First-principles data

CH3CH2CHCH2 adsorbed on Ru(10-15) by rev-vdW-DF2 → minimum adsorbate–surface C–Ru distance 2.13 Å, minimum adsorbate–surface H–Ru distance 2.00 Å, longest carbon-carbon bond length in the adsorbate 1.53 Å
reaction Ta(N(CH3)2)2* → Ta(N(CH3)2)* + N(CH3)2* on Si-terminated TaSi2(10-12) by harmonic transition-state theory on optB88-vdW//rev-vdW-DF2 (remark: the same calculation in rev-vdW-DF2 missed its lab check on barriers) → log10(k1/s⁻¹), forward step, T = 200 °C 7.2, log10(k1/s⁻¹), forward step, T = 300 °C 8.3, log10(k1/s⁻¹), forward step, T = 400 °C 9.0, log10 of the backward rate constant in site⁻¹ s⁻¹ at 300 °C and unit coverages 8.3
amorphous InGaZnO4 (cooled at 3 K/ps), In atom (neighbours O at 2.07, 2.07, 2.11, 2.22 and 2.27 Å; nearest metal Zn at 3.18 Å; 3.2 Å from the defect) at interstitial H (charge 0; as H on metal; nearest metals Zn at 1.7 Å, Zn at 1.7 Å, Ga at 2.8 Å, In at 3.1 Å and In at 3.2 Å) by HSE06 on r2SCAN geometries (remark: a learned potential made the glass; the structure isn't a minimum in HSE06; this method's Ga and In couplings were 30 to 70% too small in two measured radicals; the isotropic part lacks core polarization; this form is never the stable one in HSE06) → isotropic part of the ¹¹⁵In hyperfine tensor -50.3 MHz, ¹¹⁵In A-tensor principal value (smallest by absolute value) -48.5 MHz, second-strongest principal hyperfine coupling to the indium-115 nucleus -50.5 MHz, ¹¹⁵In A-tensor principal value (largest by absolute value) -52.0 MHz
substitutional As on Si sites at the WSi2(110)/TaN(0001) interface (tetragonal WSi2, Ta-terminated WC-type TaN), 0.71 nm² of interface per solute atom, surface cell ratio 4:9, relative rotation 0.2°, residual TaN strain 3.1% / 2.3% by r2SCAN (remark: not checked against measurements; an idealized interface, with no sites tried inside the TaN; the host has moments that may be an artifact; the conductor would break within itself first) → surface segregation energy from a substitutional site in bulk WSi2 to the TaN fracture surface (negative if favorable) -2.85 eV